Computed values

1. chalcopyrite CdSiAs2 (space group I-42d): r²SCAN high-frequency dielectric constant 11.39, frequency of the lowest Γ-point optical mode 51 1/cm, highest optical phonon frequency for q → 0 including the nonanalytic term 399 1/cm, largest eigenvalue of the static dielectric tensor 14.1 [measured: electronic permittivity 11.6 (in the basal plane)]
2. strontium zincate (space group Pnma, No. 62): ensemble Monte Carlo (on r2SCAN's valleys corrected by HSE06) electron v_avg from x = 0 to 50 nm under an applied field of 300 kV/cm 1.595 10⁷ cm/s, electron drift velocity at 300 kV/cm 1.67 10⁷ cm/s
3. Cu2MgIn2S5 (space group C2221), (101) surface: r2SCAN+rVV10 γ_surf 0.68 J/m2
4. ScZr₂N₃ (space group Immm, No. 71): phonons alone in r2SCAN, at 300 K electron MFP at 300 K (r²SCAN, incl. SOC correction if any) 7.8 nm, resistivity due to phonon scattering at 300 K, calculated with the r2SCAN functional and any correction for spin-orbit interaction 13.00 micro-ohm cm
5. YNiC(113) surface (space group P4₂/mmc, No. 131), spin-restricted: r²SCAN γ_surf 2.05 J/m2
6. calcium nitride chloride (space group R-3m, No. 166), temperature: 300, grain: 20: PBEsol c-axis lattice thermal conductivity at 300 K (BTE, PBEsol) 3.59 W/m·K
7. zinc blende gallium(III) nitride (space group F-43m, No. 216): HSE06 theoretical band gap Eg 3.00 eV [measured: band gap 3.28 eV (zincblende, 0 K)]
8. orthorhombic AIS: r²SCAN mass density 4.83 g/cm3, energy above the lowest-energy combination of other phases -31 meV/atom, cohesion energy 3.37 eV atom⁻¹ [measured: AgInS2 (chalcopyrite, I-42d): density 4.97 g/cm³]
9. magnesium tetraboride (space group Pnma, No. 62): Boltzmann equation in r2SCAN fraction of the phonon thermal conductivity carried by interband tunneling at 300 K (r2SCAN BTE) 4.35 %, κph anisotropy ratio (max/min, 300 K, r2SCAN-BTE) 1.68, minimum principal component of κph(300 K) from the BTE at the r²SCAN level 10.03 W/m·K, mode-averaged phonon linewidth normalized by frequency at 300 K with the r2SCAN meta-GGA 1.1 %, κl,avg at T = 300 K (r²SCAN) 12.98 W/m·K
10. O3-NaScO2 (space group R-3m): r²SCAN mass density 3.58 g/cm3, energy above the lowest-energy combination of other phases -196 meV/atom, cohesion energy 5.81 eV atom⁻¹
11. SrCd₃O₄(100) surface (space group Imm2, No. 44): r²SCAN γ_surf 0.72 J/m2
12. TiAl₄C₄ (space group P-3m1, No. 164): r²SCAN mean atomic volume 11.1 Å³/atom